Simulation summary

| formula | symmetry | method | unsigned on-site spin magnetic moment (V, w/ SOC) [Bohr magnetons] | unsigned on-site spin magnetic moment (W, w/ SOC) [Bohr magnetons] | unsigned on-site spin magnetic moment (Fe, w/ SOC) [Bohr magnetons] | net spin moment with SOC [μB per formula unit] |
|---|---|---|---|---|---|---|
| tetragonal FeWV | P4/nmm | DFT-r2SCAN | 0.96 | 0.16 | 2.69 | 1.67 |